[rVV10] NbBSe (No. 166), -0.75% strain applied along the [1-100] axis: density of states within about 0.2 eV of the Fermi level = 0.249 states/eV per atom, energy relative to the unstrained cell = 0.694 meV/atom, uniaxial stress, positive in tension = -1.896 GPa
[MS-B86bl] Zn3Ga2 (P-3m1): formation energy = 0.13 eV per atom
[PBEsol] Zr4TiNbN6 (No. 156): bulk modulus = 282 GPa
[SevenNet-0 (machine-learned potential)] Sc3Ru2Ni (No. 123): shear modulus (Hill average) = 27.55 GPa, Young's modulus (Hill average) = 76.74 GPa, elastic constant C11 = 174.0 GPa, elastic constant C12 = 86.58 GPa, elastic constant C13 = 95.76 GPa, elastic constant C33 = 170.2 GPa
[mBEEF] MoAu2Cu (No. 123) (remark: doubtful): mean Fermi velocity = 4.550 10⁵ m/s
[r²SCAN] ordered LiMg0.5Cd0.5 (No. 225): density of states within about 0.2 eV of the Fermi level = 0.333 states/eV per atom, mean Fermi velocity = 10.47 10⁵ m/s, Drude plasma energy (mean over directions) = 7.396 eV, resistivity times mean free path, ρλ (mean over directions) = 9.907 10⁻¹⁶ Ω m²
[HSE06] HgBe4STe4 (R3m): calculated band gap = 1.14 eV
[PBEsol] In3GaS3Se3 (No. 146), (0001) biaxial strain, ε = -1% (remark: without LO-TO splitting): highest zone-center phonon = 289 cm⁻¹